Simulation summary

According to r2SCAN+D3(BJ)-ATM, a sheet of NbW2S3Se3 [Cm] (N = 2 layers) has a calculated E_g of 0.00 eV. According to DFT (PBE), In3Al2As2Sb3 [Imm2] has an a-axis length of 4.435 angstrom, a lattice constant b of 4.457 angstrom, a unit-cell parameter c of 31.43 angstrom, a density of 4.883 g/cc, an average nearest-neighbor distance of 2.671 angstrom and a shortest nearest-neighbor distance of 2.568 angstrom. At the DFT (PBE) level, CuNiRh4S8 [F-43m] shows an energy relative to the composition-weighted average of CuRh2S4 and NiRh2S4 in their Fd-3m forms of 6.347 meV/atom. At the DFT-LDA level, a (0 0 1)-oriented stannous fluoride surface [P4_12_12] (6.3-Å-thick slab) shows an ionization energy of 5.57 eV.